{"formula": "Fm-3m Th(100) on P63/mmc Na3As(0001)", "xc": "r²SCAN+rVV10 with HSE06 band edges", "remark": "this method failed a lab check: a barrier's change between two metals on one substrate", "ΦBn [eV]": -0.498, "ΦBp [eV]": 1.21}
{"formula": "C2/m Hf₂Te(001)/Fm3̄m Cu(110) junction, fit 2", "xc": "r²SCAN+rVV10", "ideal work of separation (W_sep) [J/m²]": 1.86, "minimum distance across the interface d_min [Å]": 2.62, "V_CPD [eV]": -1.11}
{"formula": "2L-MoCoTeO₆", "xc": "r²SCAN+rVV10", "work of adhesion (Wad) [J/m²]": 0.542, "shear stiffness [GPa/nm]": 47.4, "interlayer gap d_gap (nucleus to nucleus) [Å]": 1.27}
{"formula": "Pm3̄m CoAl(100)/Fm3̄m TiN(100) junction", "xc": "r²SCAN+rVV10", "ideal work of separation (W_sep) [J/m²]": 3.42, "minimum distance across the interface d_min [Å]": 1.91, "V_CPD [eV]": 1.49}